Computed values

Zr2TiNi (P4mm) by HSEsol -> density of states N(E) averaged over approximately EF ± 0.2 eV 0.855 states/eV per atom, ⟨vF⟩ 3.306 10⁵ m/s
CaCoSb2, (101)-cut slab, slab thickness of about 8 Å, indexed in the ordered cell, Sb atoms nearest the surface replaced with P by TASK -> density of states N(E) averaged over approximately EF ± 0.2 eV 0.466 states/eV per atom
Ru2Ni3Al5 (Cmmm), (100) surface, 8.1 Å film by HISS -> density of states N(E) averaged over approximately EF ± 0.2 eV 0.322 states/eV per atom
Y4ScSb5, (100)-cut slab, film thickness ~14 Å, {310}-oriented with respect to the parent cubic axes, Lu in place of the outermost Y by HSE06 -> density of states N(E) averaged over approximately EF ± 0.2 eV 0.096 states/eV per atom
Sr5CaZn6 (Cmmm), (100) surface, 8.0 Å film by AM05 -> density of states N(E) averaged over approximately EF ± 0.2 eV 0.641 states/eV per atom
CoPd2Al3(101) surface (P4/mmm), t_film = 11.1 Å by r2SCAN -> density of states N(E) averaged over approximately EF ± 0.2 eV 0.456 states/eV per atom, spin polarization P close to the Fermi level -8.95 %, largest local spin magnetic moment μ_spin 0.853 Bohr magnetons
BaMgGa3(100) surface (I-4m2), t_film = 6.8 Å by HISS -> density of states N(E) averaged over approximately EF ± 0.2 eV 0.596 states/eV per atom
Sc5GeS4, (110)-cut slab, film thickness ~12 Å, {210}-oriented with respect to the parent cubic axes, Y in place of the outermost Sc by PBEsol -> density of states N(E) averaged over approximately EF ± 0.2 eV 0.469 states/eV per atom